Computed values

trigonal Sn2NiF6 (P-3), spins alternating (10-11) planes
functional: HSE06
remark: doubtful: it includes the strain energy of another functional's geometry
total energy relative to the FM-initialised calculation: 3.33 meV per Ni atom

La2NiPtO6 (P21/c), no spin
functional: r²SCAN
total energy relative to the FM-initialised calculation: 1137 meV per Ni atom

tetragonal NiPtAuZn (P4/mmm), no spin
functional: LAK
remark: doubtful: it includes the strain energy of another functional's geometry
total energy relative to the FM-initialised calculation: 88.26 meV per Ni atom

orthorhombic Pt2NiZn (Pmmm), no spin
functional: LDA
remark: doubtful: it includes the strain energy of another functional's geometry
total energy relative to the FM-initialised calculation: -7.73 meV per Ni atom